{"compound": "HfMn2P2", "space_group": "I4/mmm, no. 139", "method": "PBEsol+DMFT", "calculated band gap [eV]": 0.0}
{"compound": "Ga4Al3As7", "space_group": "R3, no. 146", "system": "at 2 GPa", "method": "HSE06 hybrid DFT", "calculated band gap [eV]": 2.1}
{"compound": "CdHg2ZnTe4", "space_group": "I-4", "system": "-1.6% biaxial strain in the (001) plane", "method": "WC", "remark": "doubtful: the gap is so narrow that the bands may be crossed or inverted", "calculated band gap [eV]": 0.1}
{"compound": "Ti3VSiC2", "space_group": "Cmcm, no. 63", "system": "at the lattice parameters of HfTi3SiC2", "method": "r2SCAN meta-GGA", "calculated band gap [eV]": 0.0}
{"compound": "Na2MnSiSe4", "space_group": "P-4, no. 81", "system": "(100) in-plane biaxial strain of +1%", "method": "GW (G0W0@r2SCAN)", "calculated band gap [eV]": 3.2}
{"compound": "Pd2Si", "space_group": "P-62m", "system": "+1.5% uniaxial strain along [11-20], other dimensions held", "method": "HSE06 hybrid DFT", "calculated band gap [eV]": 0.0, "lab value": "unstrained Pd2Si (P-62m): band gap 0 eV (a metal, no gap)"}
{"compound": "Ni5AuCu4Bi2", "space_group": "Cm, no. 8", "method": "HSE06 hybrid DFT", "calculated band gap [eV]": 0.0}
{"compound": "InGaAl3P5", "space_group": "R3m, no. 160", "system": "(0001) in-plane biaxial strain of +1.2%", "method": "SCAN", "calculated band gap [eV]": 1.5}